Simulation summary

According to PBEsol ΔSCF on r2SCAN+rVV10 geometries, a Si atom (in C6H15O3Si; bonded to 3 O, and to O of the surface) of the adsorbed product of the step O-H* + Si(OEt)4 → O-Si(OEt)3* + EtOH on (101) face of alpha-cristobalite SiO2 carrying 4.9 hydroxyls per square nanometre as single silanols (adsorbed at an areal density of 0.61/nm²) (remark: not checked against measurements; the product may have lower forms) has a core-level Si 2p3/2 binding-energy shift (relative to Si bonded to 4 O in gaseous Si(OEt)4) of 0.72 eV.